Q: What does HLE16 give for Sr₂TeCl₂ in P-3m1?
A: The average electronic part of the relative permittivity is 3.369, the static refractive index n(0) averaged over directions is 1.836 and the signed birefringence (n_ε − n_ω) is -0.084.

Q: What does DFT (PBEsol) give for NaMgSb in P4/nmm (uniaxial [110] strain of -1%) (remark: doubtful)?
A: The average electronic part of the relative permittivity is 9.444 and the static refractive index n(0) averaged over directions is 3.073.

Q: What does DFT (PBEsol) give for SrCuSeF in P4/nmm (remark: doubtful)?
A: The average electronic part of the relative permittivity is 6.160 and the static refractive index n(0) averaged over directions is 2.482.

Q: What does N12 give for Mg₄SSe₂Te in Ama2?
A: The average electronic part of the relative permittivity is 4.740, the E_onset (α = 10 μm⁻¹) is 3.891 eV, the R(589 nm) is 17.49 %, the refractive index n (λ = 589 nm) is 2.438, the extinction coefficient at 589 nm is 0.013 and the refractive index n (λ = 193 nm) is 2.282.

Q: What does DFT (PBEsol) give for Rb₂Se₅ in C2/m (remark: doubtful)?
A: The average electronic part of the relative permittivity is 9.736 and the static refractive index n(0) averaged over directions is 3.120.

Task: estimate the DFT (PBEsol) result for LiNbRhTl in F-43m (remark: doubtful).
Answer: average electronic part of the relative permittivity 27.51 and static refractive index n(0) averaged over directions 5.245

Q: What does DFT (PBEsol) give for ZnInGaSe₂Te₂ in C2 (remark: doubtful)?
A: The average electronic part of the relative permittivity is 9.485 and the static refractive index n(0) averaged over directions is 3.080.

Q: What does DFT (PBEsol) give for Li₂PtBr₆ in Fm-3m (remark: doubtful)?
A: The average electronic part of the relative permittivity is 4.929 and the static refractive index n(0) averaged over directions is 2.220.

Measurements on CdS (phase not stated) find a refractive index of 2.51 (at 589 nm, hexagonal form). Measurements on CdS (wurtzite, P63mc) find an electronic permittivity of 5.31.
Task: estimate the DFT (PBEsol) result for cadmium sulfide in P6₃mc (P63mc symmetry prior to optimization) (remark: doubtful).
Answer: average electronic part of the relative permittivity 6.376 and static refractive index n(0) averaged over directions 2.525

Task: estimate the HLE16 result for CsSrBi in P4/nmm.
Answer: average electronic part of the relative permittivity 5.591, E_onset (α = 10 μm⁻¹) 2.375 eV, R(589 nm) 26.02 %, refractive index n (λ = 589 nm) 3.072, extinction coefficient at 589 nm 0.175 and refractive index n (λ = 193 nm) 0.858

Task: estimate the DFT (PBEsol) result for Ag₂BiSbO₄ in C2 (remark: doubtful).
Answer: average electronic part of the relative permittivity 6.262 and static refractive index n(0) averaged over directions 2.502

Q: What does AK13 give for Na₂Al₂SeS₃ in C2?
A: The average electronic part of the relative permittivity is 3.394 and the static refractive index n(0) averaged over directions is 1.842.

Q: What does DFT (PBEsol) give for Na2BiSbO4 in C2 (remark: doubtful)?
A: The average electronic part of the relative permittivity is 5.143 and the static refractive index n(0) averaged over directions is 2.268.

Task: estimate the DFT (PBEsol) result for Pb₄GeSe₂Te₃ in I4mm (remark: doubtful).
Answer: average electronic part of the relative permittivity 31.18 and static refractive index n(0) averaged over directions 5.584

Q: What does DFT (PBEsol) give for Mg₂GeTe₄ in I-42m (remark: doubtful)?
A: The average electronic part of the relative permittivity is 7.675 and the static refractive index n(0) averaged over directions is 2.770.

Q: What does DFT (PBEsol) give for Pb₃S₂Br₂ in C2/m (remark: doubtful)?
A: The average electronic part of the relative permittivity is 7.938 and the static refractive index n(0) averaged over directions is 2.817.